Calculated properties

formula & space group & case & theory & remark & result \\
\hline
ScB₇N₈ & Cm & - & DFT-LDA & doubtful: it includes the strain energy of another functional's geometry & heat of formation -1.35 eV atom⁻¹ \\
TlPbI₃ & Pm-3m & - & r2SCAN meta-GGA & doubtful: it includes the strain energy of another functional's geometry & heat of formation -0.75 eV atom⁻¹ \\
TlLi₂CuS₂ & P-6m2 & - & DFT (PBEsol) & - & density of states within about 0.2 eV of the Fermi energy 0.148 states/eV per atom \\
W₃MoS₃Se₅ & P3m1 & -3.6% isotropic strain within the (0001) plane & vdW-DF-cx & doubtful & reciprocal of the direction-averaged inverse hole effective mass 1.768 m_e \\
Fe₃NiB₄ & Imm2 & -2% [001] uniaxial strain & DFT (PBEsol) & - & magnetic moment 0.42 μ_B/atom \\
inverse Heusler Mn₂NiSi & F-43m & - & DFT (PBEsol) & not the ground state & ρ_calc 7.431 g cm⁻³; average nearest-neighbor distance ⟨d_NN⟩ 2.426 Å; length of lattice vector a 5.602 Å; average distance from the Ni site to its 8 nearest neighbors 2.426 Å \\
FeNi₂ & Cmmm & -1.5% isotropic strain within the (100) plane & PET-OMat-S (machine-learned potential) & - & mean atomic volume 11.0 A^3/atom \\
PHF2 & P212121 & - & r2SCAN+D3(BJ) & - & length of lattice vector a 4.266 Å; lattice constant b 6.098 Å; unit-cell parameter c 7.503 Å; ρ_calc 2.381 g cm⁻³; average nearest-neighbor distance ⟨d_NN⟩ 1.507 Å; shortest bond length from H to its first coordination sphere 1.409 Å \\